First-principles data

compound	space group	system	method	volume per atom [Å3/atom]
B2FO3Rb	P-3, No. 147	-	DFT (r2SCAN)	12.8
Ir3In8	Pm-3m	-	DFT (PBE)	23.5
Ag2Ba2BiSb	P-6m2, No. 187	-	DFT (PBE)	33.2
LaPtSi	I41md, No. 109	-	DFT (PBE)	22.4
Ba3Gd2O9Sc2	R3, No. 146	-	DFT (PBE)	16.3
EuRb8Te5	I-4, No. 82	-	DFT (PBE)	53.2
CdK6O4	P63mc, No. 186	-	DFT (r2SCAN)	19.5
HfOSe	P4/nmm, No. 129	-	vdW-DF-cx	14.5
ClRhSe	P-3m1, No. 164	-	r2SCAN+rVV10	20.4
Na3MnI2Cl3	P2/m	-	r2SCAN+U	27.5
Al2OsRu	Fm-3m, No. 225	-	DFT (r2SCAN)	13.4
BCTh	C2/m, No. 12	-	DFT (r2SCAN)	15.2
Au2RuTi2	I4/mmm, No. 139	non-spin-polarized	DFT (r2SCAN)	15.9
F6MoNb2Tl	R-3m, No. 166	-	r2SCAN+U	15.8
LaOs2Si2	I4/mmm	-	DFT (r2SCAN)	18.2
F6RbW	P42/mcm, No. 132	-	DFT (PBE)	19.7